DFT results

[r²SCAN] AgCu7O4 [C2/m]: atomic volume = 14 Å3/atom
[GGA-PBEsol] PbSnHg2As4 [I-42m], on the lattice of Hg2SnGeAs4 (remark: without LO-TO splitting): highest phonon wavenumber at q = 0 (without LO–TO splitting) = 240 1/cm
[HSE] GaTi2S [R3m]: density of electronic states g(E) within roughly 0.2 eV on either side of the Fermi level = 0.531 states/eV per atom, avg. Fermi velocity v_F = 3.578 10⁵ m/s
[HSE06+BSE] ordered Sr0.75Ca0.25O [Pm-3m], -1% uniaxial strain along [001]: n(589 nm) with excitonic effects = 2.041
[r²SCAN] Zn3STe2 [Cc]: ⟨ε_∞⟩ = 7.180, static refractive index n(0) averaged over directions = 2.680
[HSE] InZnCsBr4Cl2 [C2]: ω_max(Γ) of the simulation cell = 239.4 1/cm, energy relative to the composition-weighted average of CsZnInCl6 and CsZnInBr6 in their P312 forms = 0.443 meV per atom
[GGA-PBEsol] W [Pm-3n]: VRH shear modulus G = 145.2 GPa, Young's modulus E in the Hill approximation = 378.6 GPa, single-crystal elastic constant C11 = 639.0 GPa, single-crystal elastic constant C12 = 162.2 GPa, single-crystal elastic constant C44 = 103.0 GPa, Poisson's ratio (Hill) = 0.303 [experimental value: W (Im-3m): shear modulus 150 GPa (soft), Young's modulus 400 GPa (wire), Poisson's ratio 0.283 (298 K)]
[HSEsol] Ag2Y3Sc [P4/mmm]: density of electronic states g(E) within roughly 0.2 eV on either side of the Fermi level = 0.780 states/eV per atom